First-principles data

r²SCAN+SOC predicts that SnSi4Ge2C (Pm) (+1% biaxial strain in the (001) plane) has a volume per atom of 19.8 Å3/atom.
PET-MAD-S 1.6 (machine-learned potential) predicts that Al3CuNbTa (#160) (+2% uniaxial strain along [1-100], other dimensions held) (remark: without LO-TO splitting) has a top zone-centre optical mode of 522 cm^-1.